r²SCAN+rVV10 gives the reaction Ru(EtCp)2 → C14H17Ru* + H* (by C-H scission, and then H2O leaves to the gas; Ru(EtCp)2 = bis(ethylcyclopentadienyl)ruthenium) at a full inhibitor layer of bis(dimethylamino)dimethylsilane (bound by SiMe2(NMe2)2 + H* → SiC4H12N* + C2H7N; 1.4 per nm²), less one molecule per cell, on Cu2O(100) with 5.6 bridging OH/nm² (model of native copper oxide) (1.43 nm² surface unit cell) (remark: not checked against measurements) an apparent barrier (transition state vs. separated reactants) of 0.32 eV, an activation barrier relative to the adsorbed state of 1.59 eV, an E_TS(inhibited) − E_TS(uninhibited), each at its best site of -0.19 eV, a reaction energy before product desorption, relative to the separated reactants of -0.06 eV and an overall energy change of reaction from isolated reactants to isolated products of -0.43 eV. optB88-vdW//r²SCAN+rVV10 gives the reaction Ru(tmm)(CO)3 → Ru(tmm)(CO)2* + CO (Ru(tmm)(CO)3 = tricarbonyl(trimethylenemethane)ruthenium) at a full inhibitor layer of 2,2,6,6-tetramethyl-3,5-heptanedione (enol) (bound by Hthd + OH* → C11H19O2* + H2O; 1.4 per nm²), less one molecule per cell, on amorphous SiO2 with 4.1 OH per nm² (1.45 nm² cell) (remark: not checked against measurements; from a constrained structure, not a true saddle; one patch of a glass that a learned potential made; the constraint may raise the top; the slab has a lower form) an apparent barrier (transition state vs. separated reactants) of 1.28 eV, an activation barrier relative to the adsorbed state of 2.31 eV and an E_TS(inhibited) − E_TS(uninhibited), each at its best site of 0.57 eV.